Calculated properties

| compound | symmetry | system | functional | result |
|---|---|---|---|---|
| ordered Ba<sub>0.5</sub>Ca<sub>0.5</sub>TaO<sub>3</sub> | P4/mmm | neutral O-site vacancy (6-fold site), cell size N<sub>atoms</sub> = 30 | vdW-DF3-opt1 | DOS within ~0.4 eV of E<sub>F</sub> 0.247 states/eV per atom |
| Mg<sub>14</sub>NbGa | P-6m2 | - | AM05 | DOS within ~0.4 eV of E<sub>F</sub> 0.471 states/eV per atom |
| Pd<sub>2</sub>Au<sub>5</sub>Ag | Pbam | substitutional Cd on the Au site (site 1 of 3), substitution level 1/20 | AM05 | DOS within ~0.4 eV of E<sub>F</sub> 0.348 states/eV per atom |
| Y<sub>3</sub>ZnAl<sub>2</sub> | P4/mmm | - | DFT (PBEsol) | DOS within ~0.4 eV of E<sub>F</sub> 0.586 states/eV per atom |
| ZrVO<sub>4</sub> | P2/c | neutral vanadium-site vacancy, cell size N<sub>atoms</sub> = 24 | DFT (PBEsol) | DOS within ~0.4 eV of E<sub>F</sub> 0.288 states/eV per atom; spin polarisation of the electronic states near the Fermi level -38.64 %; M<sub>tot</sub> per cell 0.996 Bohr magnetons; maximum atom-resolved spin moment 0.269 Bohr magnetons |
| ZrTa<sub>2</sub>Nb<sub>3</sub> | P4/mmm | neutral interstitial N atom, cell size N<sub>atoms</sub> = 24 | r²SCAN+SOC | DOS within ~0.4 eV of E<sub>F</sub> 1.238 states/eV per atom |
| Mg<sub>3</sub>ZnAl<sub>3</sub>Ge<sub>2</sub> | P31m | neutral antisite Zn on the Al sublattice, cell size N<sub>atoms</sub> = 27 | DFT (PBEsol) | DOS within ~0.4 eV of E<sub>F</sub> 0.283 states/eV per atom |
| MgCu<sub>3</sub>Ga<sub>2</sub> | P6<sub>3</sub>/mmc | - | DFT-LDA | DOS within ~0.4 eV of E<sub>F</sub> 0.278 states/eV per atom |
| Sc<sub>3</sub>HfC<sub>2</sub>S<sub>2</sub> | P3m1 | - | OFR2 | DOS within ~0.4 eV of E<sub>F</sub> 0.266 states/eV per atom |
| HfCo<sub>5</sub> | F-43m | neutral Co-site vacancy (16-fold site), cell size N<sub>atoms</sub> = 24 | r2SCAN meta-GGA | DOS within ~0.4 eV of E<sub>F</sub> 0.938 states/eV per atom; spin polarisation of the electronic states near the Fermi level -61.02 %; M<sub>tot</sub> per cell 28.27 Bohr magnetons; maximum atom-resolved spin moment 1.859 Bohr magnetons |
| TaMo<sub>3</sub>S<sub>6</sub>Se<sub>2</sub> | P-6m2 | substitutional As on the S site (site 3 of 3), substitution level 1/18 | rVV10 | DOS within ~0.4 eV of E<sub>F</sub> 0.340 states/eV per atom |
| Au2Zn2Al | P2/c | Ge substituting for Al, 1 in 6 | r²SCAN+SOC | DOS within ~0.4 eV of E<sub>F</sub> 0.278 states/eV per atom |